{"formula": "tetragonal Pt₂NiAg", "sg": "No. 123", "case": "(110) slab, 5.8 Å film", "xc": "r²SCAN", "remark": "doubtful: it includes the strain energy of another functional's geometry", "γ_surf [J m-2]": 1.89}
{"formula": "hexagonal Y₃PtPd₂In₃", "sg": "No. 189", "case": "(101̄0) slab, 13.1 Å film", "xc": "GAM", "remark": "doubtful: it includes the strain energy of another functional's geometry", "γ_surf [J m-2]": 1.23}
{"formula": "hexagonal CoNi", "sg": "No. 187", "case": "(112̄0) slab, 7.3 Å film", "xc": "PET-OMat-S (machine-learned potential)", "γ_surf [J m-2]": 2.52}
{"formula": "LaCoPdP2", "sg": "P4/nmm", "case": "(110) surface, 8.2 Å film", "xc": "GGA-PBEsol", "γ_surf [J m-2]": 1.44}
{"formula": "hcp Ba", "sg": "P63/mmc", "case": "(0001) surface, 14.2 Å film", "xc": "GGA-PBEsol", "γ_surf [J m-2]": 0.36}
{"formula": "rhombohedral CoPt", "sg": "No. 160", "case": "(112̄0) slab, 4.0 Å film", "xc": "r²SCAN", "γ_surf [J m-2]": 2.12}
{"formula": "tetragonal Mn₂Fe₃Pd₃Ni₂", "sg": "No. 99", "case": "(110) slab, 3.8 Å film", "xc": "SevenNet-0 (machine-learned potential)", "remark": "not the ground state", "γ_surf [J m-2]": 1.23}
{"formula": "Co7Ga3", "sg": "C2/m", "case": "(010) surface, 4.0 Å film", "xc": "r²SCAN", "γ_surf [J m-2]": 1.85}